Q: What does PBE give for O$_{4}$TiV (I-4m2, no. 119) ((110) plane strained biaxially by +2.4%)?
A: The total magnetic moment per atom is 0.17 Bohr magnetons per atom.

Task: estimate the PBE result for Cr$_{3}$Li$_{2}$O$_{8}$Te (R-3m, no. 166).
Answer: total magnetic moment per atom 0.57 Bohr magnetons per atom

Task: estimate the LDA result for Co$_{3}$Ir (P4/mmm, no. 123).
Answer: total magnetic moment per atom 1.09 Bohr magnetons per atom

Q: What does PBEsol give for Bi3Fe2AlO9 (No. 65)?
A: The total magnetic moment per atom is 0.40 Bohr magnetons per atom.